Calculated properties

compound; case; method; net restoring force F acting on the recoiling CuO at 13.5 fs [eV/Å]; net restoring force F acting on the recoiling CuO at 26.33 fs [eV/Å]; net restoring force F acting on the recoiling CuO at 42.09 fs [eV/Å]; net restoring force F acting on the recoiling CuO at 61.57 fs [eV/Å]; net restoring force F acting on the recoiling CuO at 80.65 fs [eV/Å]; net restoring force F acting on the recoiling CuO at 98.5 fs [eV/Å]
clean Cu(111) + 6.1 O/nm²; recoil ejection of CuO from the surface, whole CuO group kicked away from the surface along its normal, ligands shared with neighbours included, 9 Cu-Cu and 2 O-Cu surface bonds, Cu 1.13 Å below the topmost atom, 0.66 nm² slab cell at 0 K, single trajectory, 7.654 eV recoil; r²SCAN molecular dynamics; 3.07; 3.28; 3.36; -2.84; 2.17; 2.78